First-principles data

Formula  Symmetry  System  expt.  Theory  Remark  Result
SiClCH3 adsorbate on NbSi2(10-12), Si-terminated  -  -  -  RPBE//rev-vdW-DF2  the same calculation in rev-vdW-DF2 missed its lab check  reaction energy of formation from gaseous CH4, SiH4, HCl and H2 -0.47 eV
amorphous oxide with a metal composition of In:Ga:Zn = 1:3:2  -  Ga atom (with a share of the trapped electrons; neighbours O at 1.87, 1.90 and 1.91 Å; nearest metal Zn at 2.51 Å; 3.59 Å from the defect) at an O vacancy holding one H (charge -1; as H on metal; the missing O was bonded to 2 In, 1 Ga and 1 Zn; nearest metals In at 2.0 Å, In at 2.2 Å, Ga at 2.2 Å, Zn at 2.3 Å and Ga at 3.5 Å)  -  r2SCAN meta-GGA  a learned potential made the glass; metals trap two of the electrons, and in HSE06 such forms are almost never as stable as charge +1  additional s electron count in the atom's sphere compared with its defect-free value 0.08
gas-phase reaction [Mo(NH2)5]2 → 2 Mo(NH2)5  -  -  -  r2SCAN-D4//PBE0-D3(BJ)  not checked against measurements; a ground state's spin is unsure  ΔH_diss at 298 K 53.0 kJ/mol
gas-phase ion-pair formation e⁻ + InH(OMe)2 → InH(OMe)⁻ + OCH3⁺ (rearranged) + e⁻  -  -  -  CCSD(T)//ωB97X-D3(BJ)  not checked against measurements  thermodynamic threshold (T = 0 K) 8.50 eV
process MnOF2(g) + e⁻ → MnF2(g) + O⁺(g) + 2e⁻  -  -  -  PBE0-D3(BJ)//ωB97X-D3(BJ)  not checked against measurements; the double hybrid and the other functionals disagree  thermodynamic threshold (T = 0 K) 16.36 eV
O vacancy near where SiO2 meets the (11-20) face of 4H-SiC  -  0.6 Å from interface 2 in a-SiO2, coordinated by 1 C and 1 Si  -  HISS  one site in one model; the same calculation in HSE06 missed its lab check  +1/0 CTL referenced to the 4H-SiC VBM 1.59 eV
a-Al2O3 with 7.2 F/nm²  -  reaction Al* + 3 F* + 2 NH3(g) → Al vacancy + AlF3(NH3)2(g) at a top Al atom (originally bonded to 2 O and 2 F), surface unit cell of 1.11 nm²  -  ωB97M-V//r2SCAN+rVV10  not checked against measurements; one patch of a glass that a learned potential made; the surface is metastable, as it has a lower form  total reaction energy per atom removed 0.44 eV
the reaction Mo(OH)* + H* → Mo* + H2O* on Mo(321)  -  -  -  optB88-vdW//rev-vdW-DF2  the same calculation in rev-vdW-DF2 missed its lab check; the saddle is only one stage's, and another may be higher; DFT didn't follow the whole path  E_act vs. separately adsorbed reactants 1.94 eV
amorphous ternary oxide containing gallium and zinc in a mole ratio of 5 to 1  -  O atom (neighbours Ga at 1.84 Å (which has 4 O), Ga at 1.91 Å (4 O), Zn at 2.15 Å (4 O); 1.6 Å from the defect) at an O vacancy (charge +1; the missing O was bonded to 3 Ga; nearest metals Ga at 1.6 Å, Ga at 2.0 Å, Ga at 2.1 Å, Zn at 3.1 Å and Ga at 3.1 Å)  -  LAK on r2SCAN geometries  not checked against measurements; a learned potential made the glass; this form is never the stable one in HSE06  ¹⁷O Fermi contact term -51.8 MHz; ¹⁷O hyperfine principal value (smallest in magnitude) -42.0 MHz; intermediate-magnitude principal component of the oxygen-17 hyperfine interaction -42.4 MHz; largest-magnitude principal value of the ¹⁷O hyperfine tensor -71.1 MHz
amorphous Si3N4 with 4.3 NH2 and 4.3 NH per nm²  -  reaction N-H* + Hf(NO3)4 → N-Hf(NO3)3* + HNO3 at a full inhibitor layer of acetylacetone (enol) (bound by Hacac + NH2* → C5H7O2* + NH3; 3.4 per nm²), less one molecule per cell,, 1.16 nm² cell  -  HSE06-D3(BJ)//r2SCAN+rVV10  not checked against measurements; from a constrained structure, not a true saddle; its edge-sharing tetrahedra may be unusually reactive; one patch of a glass that a learned potential made; the slab has a lower form; the true top may be higher  ETS relative to the separated reactants 1.56 eV; activation barrier from the adsorbed state 3.01 eV; change in transition-state energy on inhibition, inhibited minus uninhibited, most favourable site on each surface 2.35 eV
the aqueous equilibrium [Fe(NH3)2(H2O)4]³⁺ ⇌ [Fe(NH3)2(OH)(H2O)3]²⁺ + H⁺  -  -  -  PBE0-D3(BJ)/SMD//B3LYP-D4 with no outer waters and a literature proton hydration energy  the same calculation in ωB97M-V/SMD missed its lab check; the method's mean absolute error on like measurements is 4.1 log units  pK_a at 25 °C -4.4
the reaction CH3C(CH2)O* + O* → CH2C(CH2)O* + OH* on Ru(10-15)  -  -  -  rev-vdW-DF2  the barrier may be too low, as DFT didn't follow the whole path  C–H distance in the transition state, breaking bond 1.54 Å; dTS(H-O), forming bond 1.15 Å; abs(ν_imag) at the TS, rigid slab 1014 1/cm; net atomic Bader charges summed over the adsorbate in the transition state -1.20 e; change in forward activation energy on including zero-point energy -0.16 eV
isolated neutral Br–Tl atom pair  -  spin-polarized (unrestricted), lowest state found  -  scalar-relativistic r2SCAN  -  N↑ − N↓ at 1.6 Å separation 0.00; N↑ − N↓ at 1.8 Å separation 0.00; N↑ − N↓ at 2 Å separation 0.00; N↑ − N↓ at 2.2 Å separation 0.00
hydroxylated monoclinic HfO2(-111) surface (2.3 terminal OH/nm², 2.3 bridging OH/nm²)  -  O atom (bonded to C, and to Hf of the surface; O-C 1.17 Å, O-surface Hf 2.52 Å; one of 2 alike) of intact adsorbed Mo(CO)6, areal coverage of 0.76 per square nanometer  -  r2SCAN on r2SCAN+rVV10 geometries  a bond of the surface opens  Bader charge on O in the ground state -1.24 e; net Bader charge of the core-ionized oxygen atom, core-hole charge included -0.76 e; extra electrons in the adsorbate's Bader volumes with the core hole relative to the ground state (overestimate of charge transfer) 0.15; spread of initial-state O 1s binding-energy shifts over like sites (maximum minus minimum) 0.09 eV
4H-SiC  -  Si_C center, 4H polytype, charge +1, spin 1/2, on the quasi-cubic site of C, about C1 symmetry, nucleus: Si with 4 Si at 2.16 to 2.22 Å, part of the defect and with the most spin  -  PBEsol on HSE06 geometries  the isotropic part lacks core polarization  ²⁹Si a_iso -15.0 MHz; ²⁹Si anisotropic hyperfine parameter b (with A∥ = a + 2b) -33.4 MHz
InGaZnO4 (amorphous, low density, 5.24 g/cm³)  -  In atom (neighbours O at 2.11, 2.11, 2.17, 2.19 and 2.34 Å; H at 2.38 Å; nearest metal Ga at 2.84 Å; 2.38 Å from the defect) at interstitial H (charge 0; as H on metal; nearest metals Zn at 1.8 Å, In at 2.4 Å, Zn at 2.6 Å, In at 2.7 Å and Zn at 2.8 Å)  -  r2SCAN meta-GGA  a learned potential made the glass; the structure isn't a minimum in HSE06; this method's Ga and In couplings were 30 to 70% too small in two measured radicals; the isotropic part lacks core polarization; this form is never the stable one in HSE06  isotropic hyperfine parameter a for In-115 -22.5 MHz; weakest principal hyperfine coupling to the indium-115 nucleus -5.9 MHz; ¹¹⁵In HFCC (intermediate-magnitude principal component) -30.1 MHz; strongest principal hyperfine coupling to the indium-115 nucleus -31.4 MHz
Au  No. 225  free-standing (111) slab, 2.38 nm thick,, thickness of 10 atomic planes  -  RPBE on rescaled r2SCAN geometries  this method missed its lab check on elements' work functions  work function 4.96 eV
CH3 adsorbed on the Si-terminated (112) surface of tetragonal WSi2  -  -  -  rev-vdW-DF2  -  shortest adsorbate-to-substrate C–Si bond distance 1.90 Å; internal C-H bond length of the adsorbate 1.10 Å
Pd/GaS monolayer with one upper-face S monovacancy (one Pd atom, no substrate)  -  at the highest point of the minimum-energy path through the sheet  -  r2SCAN+rVV10  -  z coordinate relative to the sheet's mid-plane -1.18 Å; net Bader charge of Pd -0.14 e; local magnetic moment on the Pd atom from Hirshfeld partitioning 0.00 μB; N↑ − N↓ 0 μB; shortest palladium–gallium distance 2.34 Å; shortest palladium–sulfur distance 2.45 Å
Si0.75Ge0.25(001)-(2×1) with H background coverage around the reaction site, fully strained to Si (−1.0%)  -  reaction SiH2Cl2(g) → SiH2Cl* + Cl* (dissociative adsorption; SiH2Cl goes to the Ge atom and Cl to the Si atom) at the two atoms of one dimer (bare Si and bare Ge), surface cell area 2.36 nm²  -  transition-state theory on r2SCAN+rVV10  this method missed its lab check on barriers; a barrierless path may exist; one random arrangement of the alloy  log10 of the surface reaction rate constant in s⁻¹, starting from the adsorbed state, at 800 °C 11.1; log10 of the surface reaction rate constant in s⁻¹, starting from the adsorbed state, at 1000 °C 11.2
amorphous oxide with a metal composition of In:Ga:Zn = 3:1:1  -  O atom (bonded to 2 In and 2 Zn; 3.37 Å from the defect) at interstitial H (charge +1; as a hydroxyl; nearest metals In at 2.4 Å, In at 2.8 Å, Zn at 2.8 Å, In at 2.8 Å and In at 2.9 Å)  -  LAK on r2SCAN geometries  such values missed their lab check; a learned potential made the glass  ¹⁷O C_Q -3.22 MHz
dissociative ionization of gaseous Zn(NCO) by electron impact yielding Zn⁺ + NCO + 2 e⁻  -  -  -  PBE0-D3(BJ)//ωB97X-D3(BJ)  not checked against measurements  thermodynamic threshold (T = 0 K) 11.29 eV
amorphous oxide with a metal composition of In:Ga:Zn = 2:1:1  -  O atom (bonded to 1 In, 1 Ga and 1 Zn at 1.83 to 2.13 Å), defect-free quenched configuration #2  -  HSE06 on r2SCAN geometries  such values missed their lab check; a learned potential made the glass  ¹⁷O C_Q 5.18 MHz
Ni2Si  No. 62  (001) slab, outer planes as cut: Ni/Ni/Si/Ni at depths of 0.0/0.7/1.3/1.7 Å, axes: 5.0 × 3.7 × 7.0 Å  Ni2Si (Pnma): work function 4.94 eV  rev-vdW-DF2  not checked against measurements  work function Φ 4.93 eV